HSE06 hybrid DFT gives Na₂Ag(CO₃)₂ (P2₁/c) a calculated VBM–CBM gap of 1.9 eV.

r2SCAN meta-GGA predicts that Sr3NpO6 (R-3) has a calculated VBM–CBM gap of 2.3 eV.

HSE06 hybrid DFT predicts that Ba₂La₂Ge₄O₁₃ (C2/c) has a calculated VBM–CBM gap of 5.6 eV.

HSE06 hybrid DFT predicts that SrPdTe (P6₃/mmc) has a calculated VBM–CBM gap of 0.5 eV.